{"compound": "low-density a-InGaZnO4 (ρ = 4.75 g/cm³)", "system": "Zn atom (bonded to 4 O at 1.90 to 2.07 Å), defect-free, quenched sample 8", "method": "HSE06 on r2SCAN geometries", "remark": "such values missed their lab check; a learned potential made the glass", "C_Q(⁶⁷Zn) [MHz]": 21.8}